Crystal & Symmetry & System & Method & Result & expt. \\
\hline
strained Si:As (N_As = 3×10¹⁴ cm⁻³, ε = −0.4%) & - & - & effective-mass theory with HSE06 parameters and dopant level & E$_b$ 36.9 meV; RMS radius 3.07 nm & - \\
cesium stannate (110) surface & Cmcm & - & vdW-DF-cx & ionisation energy 3.26 eV & - \\
Tl$_2$CuAlS$_3$ & Cm & - & r2SCAN+rVV10 & net spin moment 0.00 Bohr magnetons per atom & - \\
CaSnS$_2$ & P2$_1$/c & - & HSE06 & computed band gap 1.20 eV & - \\
BaIr$_2$B$_2$ (001) surface & I4/mmm & different surface termination & PBE & surface energy per unit area 0.99 J/m² & - \\
Li$_4$(SO$_4$)S & P-42m & - & the learned potential PET-MAD & energy of the lowest-lying other structure found minus that of the crystal (machine-learning interatomic potential at its own optimised geometries) -23 meV/atom & - \\
Li2ZnGeS4 & Pc & - & r2SCAN & ΔH$_f$ -1.04 eV per atom & - \\
Ca$_2$LaVO$_6$ & Cmc2$_1$ & - & r2SCAN & volume per atom 14.7 Å³/atom & - \\
EuZnAsF & R-3m & - & r2SCAN & ΔH$_f$ -2.03 eV per atom & - \\
BaPdSn$_3$ & I4mm & - & r2SCAN+rVV10 & computed band gap 0.00 eV & - \\
K$_2$LiP (0001) surface & P6$_3$/mmc & - & r2SCAN+rVV10 & semi-local DFT ionization potential (IP) 1.72 eV; electron affinity (semilocal DFT) 0.63 eV & - \\
GaGe$_{14}$VO$_{32}$ & Cmmm & - & r2SCAN+rVV10 & computed band gap 1.29 eV & - \\
SrIr2 & Fd-3m & (311) surface & PBE & surface energy per unit area 1.33 J/m² & - \\
Hg center in Al$_6$Ga$_{28}$In$_2$N$_{36}$ & - & - & VASP (PBE+U) & classical barrier for hole capture 0.381 eV; rate coefficient for radiative electron capture 0.281 10⁻¹³ cm³/s & - \\
ThPO & C2/m & - & r2SCAN+rVV10 & net spin moment 0.00 Bohr magnetons per atom & - \\
inverse perovskite LiSrH3 & Pm-3m & - & r2SCAN & D$_{calc}$ 2.96 g/cm³; ΔE vs. competing phases -23 meV/atom; cohesive energy E$_c$ 2.68 eV per atom & density = 2.877 g/cm³ (perovskite, X-ray powder diffraction) \\